PBEsol on HSE06 geometries run on GaAs, substitutional W on the Ga site (W_Ga), charge 0, spin 1/2, about D2d symmetry, nucleus: As with 4 Ga at 2.45 to 2.46 Å, 4.7 Å from the atom with the most spin, mean of 4 alike (remark: the ground state is unsure) finished: ⁷⁵As nuclear quadrupole coupling constant = -3.96 MHz, local spin population from Voronoi analysis = 0.001 electrons